First-principles data

rSCAN gives LaYLuScO6 (R3) a mean electron effective mass of 0.62 m_e.

vdW-DF predicts that HfZrO4 (R-3m) has a mean electron effective mass of 0.94 m_e.

GGA-PBE predicts that PbHgS2 (R3m) has a mean electron effective mass of 0.14 m_e.

rev-vdW-DF2 predicts that SnZnS2 (P-6m2) has a mean electron effective mass of 0.67 m_e.

MS2 predicts that an ultrathin sheet of molybdenum diselenide (biaxial strain ε∥ = +0.75%) has a mean electron effective mass of 0.49 m_e.

GGA-PBE predicts that Sr2HfTiO6 (Pmm2) (-1% uniaxial strain along [010]) has a mean electron effective mass of 1.54 m_e.

WC predicts that sodium germanate (Cmc21) (+3% (001) biaxial strain) has a mean electron effective mass of 0.42 m_e.

LAK gives ordered Si0.5Ge0.5 (R-3m) (+1.5% biaxial strain in (0001), no Poisson relaxation) a mean electron effective mass of 0.10 m_e.